ErZrN2 (R-3m) by r²SCAN → shear modulus 164 GPa, Young's modulus 396 GPa
As₄Fe₄Zr₅ (R3m, No. 160) by r²SCAN → shear modulus 57 GPa, Young's modulus 146 GPa
BaAu4Bi12 (Im-3) by r2SCAN+rVV10 → shear modulus 12 GPa, Young's modulus 34 GPa
SbV₂ (Pmmn, No. 59) by r²SCAN → shear modulus 45 GPa, Young's modulus 115 GPa
calcium magnesium orthosilicate olivine by r2SCAN+rVV10 → shear modulus 60 GPa, Young's modulus 152 GPa; vs expt.: shear modulus 55.2 GPa (monticellite (olivine), single crystal, 298 K, isotropic average)
C15 W₂Zr by r²SCAN → shear modulus 92 GPa, Young's modulus 243 GPa
As₄Au₂Sr (Fddd, No. 70) by r²SCAN → shear modulus 12 GPa, Young's modulus 32 GPa
Al₃Co₄Sn (R-3m, No. 166) by r²SCAN → shear modulus 103 GPa, Young's modulus 258 GPa
Cu₃RhSc₄ (Pmmm, No. 47) by r²SCAN → shear modulus 42 GPa, Young's modulus 111 GPa
Er2Mg3Ru (P4/mmm) by r2SCAN+rVV10 → shear modulus 34 GPa, Young's modulus 86 GPa
Cu2InAlTe2Se2 (C2) by r2SCAN+rVV10 → shear modulus 25 GPa, Young's modulus 65 GPa
BaSc2S4 (Pnma) by r²SCAN → shear modulus 41 GPa, Young's modulus 104 GPa
Ru₄SiTi₃ (P4/mmm, No. 123) by r²SCAN → shear modulus 134 GPa, Young's modulus 340 GPa
AsPb₂Pd₃ (Cmc2₁, No. 36) by r²SCAN → shear modulus 32 GPa, Young's modulus 86 GPa
PbZn2GeN4 (Pmn21) by r²SCAN → shear modulus 76 GPa, Young's modulus 195 GPa
SrPd2Al (Pnma) by r²SCAN → shear modulus 27 GPa, Young's modulus 73 GPa
MnO₅V₂ (Cmcm, No. 63) by r2SCAN+rVV10 → shear modulus 28 GPa, Young's modulus 79 GPa
InO₆SbZn₂ (R3, No. 146) by r2SCAN+rVV10 → shear modulus 75 GPa, Young's modulus 199 GPa
C₃Hf₄Pd (R-3m, No. 166) by r²SCAN → shear modulus 106 GPa, Young's modulus 270 GPa
half-Heusler CdLiP by r²SCAN → shear modulus 40 GPa, Young's modulus 98 GPa
Al₃Hf₃Nb₂ (P6₃/mcm, No. 193) by GGA-PBEsol → shear modulus 59 GPa, Young's modulus 154 GPa
SmTiO3Cl (C2/m) by r2SCAN+rVV10 → shear modulus 43 GPa, Young's modulus 113 GPa
FeHg₁₂Mg₃S₁₆ (I-43m, No. 217) by r2SCAN+rVV10 → shear modulus 14 GPa, Young's modulus 40 GPa
tungsten (Pm-3n, No. 223) by GGA-PBEsol → shear modulus 143 GPa, Young's modulus 374 GPa; vs expt.: W (Im-3m): Young's modulus 390 GPa (fibre, tensile); W (bcc, Im-3m): shear modulus 161 GPa
Ba4TiSb4 (P-43n) by r2SCAN+rVV10 → shear modulus 16 GPa, Young's modulus 42 GPa
Y24Cu7RuO48 (P1) by r2SCAN+U → shear modulus 67 GPa, Young's modulus 176 GPa
NiIr3B3 (R-3) by r²SCAN → shear modulus 78 GPa, Young's modulus 212 GPa
MgZnFe2Ti2(PO4)6 (R3) by r2SCAN+U → shear modulus 61 GPa, Young's modulus 160 GPa
GdHCl2 (P63/mmc) by r2SCAN+rVV10 → shear modulus 20 GPa, Young's modulus 49 GPa
AuBiK₂ (Cmcm, No. 63) by r²SCAN → shear modulus 7 GPa, Young's modulus 19 GPa
BiNd₃O₆ (R-3, No. 148) by r²SCAN → shear modulus 47 GPa, Young's modulus 126 GPa
CdHgS₂ (I-42d, No. 122) by r2SCAN+rVV10 → shear modulus 15 GPa, Young's modulus 41 GPa